Q: What does optB88-vdW//rev-vdW-DF2 give for the surface reaction SiF2I* → SiF2* + I* on the Si-terminated IrSi(011) surface (axes b < a < c) (remark: not checked against measurements)?
A: The energy of reaction with all species adsorbed separately is -0.51 eV.

Q: What does ωB97M-V//ωB97X-D3(BJ) give for the gas-phase dissociative electron attachment e⁻ + SiHFBrI → SiHFI + Br⁻ (remark: not checked against measurements)?
A: The 0 K thermochemical threshold energy is 0.75 eV.

Q: What does PBE0-D3(BJ)//ωB97X-D3(BJ) give for the gas-phase dissociation Y(MeCp)3 → Y(MeCp)2 + MeCp (remark: not checked against measurements)?
A: The BDE at 0 K is 3.87 eV.

Task: estimate the ωB97X-D3(BJ) result for gaseous NbF2 (name: niobium difluoride).
Answer: zero-point energy 0.087 eV

Task: estimate the one-shot HSE06 on r²SCAN+rVV10 orbitals and geometries result for a polar o-phase (Pca21) ZrO2 (001) film with 6 layers of metal ions and vacuum on both sides (ε_biaxial = -1.5%, 1 OH⁻(ads) on P+ and 1 H⁺(ads) on P− per cell of area 26 Å², polar axis ∥ [001]) (remark: not checked against measurements; sensitive to the arrangement of H; the k-mesh can miss a band edge).
Answer: ionization energy I at the face with positive polarization charge 6.96 eV, ionisation energy at the polarisation's negative face 7.42 eV, P+ surface electron affinity 2.38 eV, electron affinity χ of the negatively poled surface 2.85 eV and calculated electronic band gap (counting any surface states) 4.58 eV

Task: estimate the one-shot HSE06 on r²SCAN+rVV10 orbitals and geometries result for a (110)-cut slab of B1-MgO (Fm-3m) with 10 cationic layers and vacuum on both sides (cell: 2×2, cell area: 50 Å², H2O uptake: 1 per face per cell) (remark: not checked against measurements).
Answer: energy relative to the bulk rock salt (Fm-3m) phase and free H2O at 0 K 248.8 meV per cation

Q: What does r²SCAN+rVV10 give for 4H-SiC(0001), with one H on each top Si atom, after adsorbing 2.0 O per nm² (in-plane supercell area: 0.98 nm2) (remark: a rebuilt layer, which a real surface needn't reach; from a provisional projection; on the hexagonally stacked one of this polytype's two terraces)?
A: The mean O-Si ICOHP (added O bonded to 1 H and 1 Si) is -8.78 eV, the mean O-Si bond order ICOBI (added O bonded to 1 H and 1 Si) is 0.78, the mean O-H ICOHP (added O bonded to 1 H and 1 Si) is -9.25 eV and the mean O-H bond order ICOBI (added O bonded to 1 H and 1 Si) is 0.79.

Q: What does harmonic transition-state theory on optB88-vdW//rev-vdW-DF2 give for the reaction between the adsorbates Al(N(CH3)2) and H that leaves one Al adatom and surface-bound HN(CH3)2 on RhAl(110) terminated by aluminum and rhodium (remark: the same calculation in rev-vdW-DF2 missed its lab check on barriers; the saddle is only one stage's, and another may be higher; DFT didn't follow the whole path)?
A: The log10(k_f/s⁻¹) at 200 °C, per site at unit coverages is -0.3, the log10(k_f/s⁻¹) at 300 °C, per site at unit coverages is 1.9, the log10(k_f/s⁻¹) at 400 °C, per site at unit coverages is 3.5 and the log10 of the reverse rate constant in s⁻¹ at 300 °C, per site at unit coverages is 10.3.

Q: What does rev-vdW-DF2 give for an ordered monolayer of the aminosilane C14H16F17NSi (O-H* + R-SiMe2(NMe2) → O-SiMe2R* + HNMe2, R = 1H,1H,2H,2H-perfluorodecyl) on α-quartz SiO2(0001) with 9.7 geminal silanols per nm² (2.44 molecules per nm², 2 per cell) (remark: this kind of calculation missed its lab check; such changes were mostly too negative)?
A: The work function change upon coating (vacuum level shift, no band bending) is -0.16 eV.

Task: estimate the r²SCAN+rVV10//rev-vdW-DF2 result for atomic H on O-precovered Mo(110) (9.1 O/nm²) (periodic surface cell of 1.75 square nanometres) (remark: the same calculation in rev-vdW-DF2 missed its lab check on clean surfaces; the clean surface's cell may differ in width).
Answer: ΔΔE_ads vs. clean surface (positive = weaker binding) 0.16 eV

Q: What does ωB97M-V//r²SCAN+rVV10 give for the reaction O-H* + Hf(OtBu)4 → O-Hf(OtBu)3* + tBuOH (Hf(OtBu)4 = tetrakis(tert-butoxo)hafnium) at a full inhibitor layer of ethanol (bound by EtOH + OH* → C2H5O* + H2O; 5.9 per nm²) on amorphous HfO2 with 6.7 OH per nm² (1.19 nm² cell) (remark: not checked against measurements; a lower path may exist; from a constrained structure, not a true saddle; one patch of a glass that a learned potential made)?
A: The transition-state energy relative to the separated reactants is 4.13 eV and the E_TS(inhibited) − E_TS(uninhibited), each at its best site is 6.25 eV.

Task: estimate the PBEsol result for chromium replacing aluminum at the pure edge (1/2)⟨110⟩ dislocation in cubic Al in Fm-3m, No. 225 (1/2⟨110⟩(111) slip system, dislocation line along ⟨112⟩, one defect every 9.8 Å along the dislocation).
Answer: bulk value of the shortest Cr bond length 2.75 angstrom, Löwdin charge of Cr in the bulk 0.50 e and Hirshfeld magnetic moment of Cr in the bulk 1.40 μ_B

Task: estimate the RPBE result for complex of one Zr atom on an Al site and one Al vacancy in orthorhombic AlZr in Cmcm, No. 63 (remark: the same calculation in r2SCAN missed its lab check on diffusion in compounds).
Answer: effective energy of formation of the defect at 300 °C, stoichiometric crystal 2.86 eV

Q: What does rev-vdW-DF2 give for the dissociation of adsorbed CHNCH into adsorbed CHNC and H on Ir(111) (remark: not checked against measurements)?
A: The energy of reaction with all species adsorbed separately is 0.07 eV.

Q: What does scalar-relativistic LDA give for an isolated pair of neutral Lu and Bi atoms (lowest electronic state found, head-on collision, by centre-of-mass energy) (remark: not checked against measurements)?
A: The distance of closest approach r_0 at E = 300 eV is 1.025 angstrom, the distance of closest approach r_0 at E = 1000 eV is 0.779 angstrom and the distance of closest approach r_0 at E = 3000 eV is 0.588 angstrom.

Task: estimate the RPBE//r²SCAN+rVV10 result for the etch step (*Ge)2(*GeH)GeF + HF(g) + H2O(g) → (*Ge)(*GeH)GeF2 + *GeH + H2O(g) (HF breaking the Ge-Ge back bond, with H2O as the proton's relay) on germanium (100) surface in the 2×1 reconstruction with one hydrogen atom at each end of every dimer (lateral cell size: 1.28 nm²) (remark: not checked against measurements).
Answer: energy of co-adsorption of both molecules prior to reaction (exothermic negative) -0.24 eV, net energy change from isolated reactants to isolated products 0.41 eV, final-state energy relative to the separated reactants (products still adsorbed) 0.37 eV and E_des of the gaseous product 0.04 eV

Q: What does rev-vdW-DF2 give for the reaction cyclo[CH2CHCHCHCHCH]* → C6H6* + H* on Al-terminated γ-TiAl(110) (remark: this method missed its lab check)?
A: The barrier height from the adsorbed reactant to the transition state is 0.71 eV.

Q: What does PBEsol give for amorphous solid HfSi2 (from a melt-quench simulation) (remark: a learned potential made the glass)?
A: The DOS at the Fermi level is 0.41 states/(eV atom) and the energy above the Cmcm crystal is 0.288 eV/atom.

Task: estimate the r²SCAN+rVV10 result for a free-standing Hf0.5Zr0.5O2 slab (parent phase: monoclinic P21/c, orientation: (001), cation layers: 6) (hafnium planes alternating with zirconium planes, each surface carrying 2 NH in place of 2 O per 27 Å² cell) (remark: not checked against measurements; sensitive to the arrangement of H; the k-mesh can miss a band edge).
Answer: ionization energy (IE) on the side with the higher vacuum energy 5.94 eV, IP (surface with the lower vacuum level) 5.52 eV, electron affinity E_ea of the termination with the higher vacuum energy 2.42 eV, electron affinity of the surface with the lower vacuum level 2.00 eV and calculated electronic band gap (counting any surface states) 3.52 eV

Q: What does RPBE ΔSCF on r²SCAN+rVV10 geometries give for an O atom (bonded to O, and to 2 Ru of the surface) of intact adsorbed O2 on bare Ru(0001) surface (adsorbed at an areal density of 0.99/nm²) (remark: at best metastable, as a reacted form is lower)?
A: The Fermi-referenced O 1s XPS binding energy calibrated to a single measured peak is 531.12 eV.

Task: estimate the TASK on r²SCAN geometries result for 3C-SiC (F-43m) with B on 6.25% of the C sites (3.0×10²¹ cm⁻³) (periodic array of neutral dopants, at the undoped r2SCAN lattice, no spin-orbit coupling) (remark: the same calculation in HSE06 missed its lab check; the mass is rough, as the band is strongly mixed).
Answer: optical effective mass of the valence-band holes 0.690 m₀ and unscreened Drude plasma energy 2.46 eV

Task: estimate the ωB97M-V//ωB97X-D3(BJ) result for removal of one neutral OH fragment from the free TiF(OH)2⁻ ion to leave TiF(OH)⁻ (remark: not checked against measurements).
Answer: ΔE of dissociation at 0 K 4.75 eV

Q: What does transition-state theory on optB88-vdW//r²SCAN+rVV10 give for tricarbonyl(trimethylenemethane)ruthenium adsorbed on a full inhibitor layer of acetylacetone (enol) (bound by Hacac + NH2* → C5H7O2* + NH3; 3.4 per nm²) on amorphous Si3N4 with surface densities of 4.3 NH2 and 4.3 NH per nm² (1.16 nm² slab cell, gas phase at 10 Pa) (remark: not checked against measurements; one patch of a glass that a learned potential made; the slab has a lower form; with estimated vibrations)?
A: The log₁₀ of the equilibrium fractional surface coverage of the undissociated molecule at 250 °C, reactions excluded is -8.3.

Q: What does r²SCAN+rVV10 give for the reaction Ni(OiPr)* + Cl* → Ni vacancy + NiCl(OiPr)(g) at a top Ni atom (originally bonded to 5 Cl) on (10-14) facet of NiCl2 (in-plane supercell area: 1.44 nm2) (remark: not checked against measurements)?
A: The E_des of the etch product is 3.51 eV.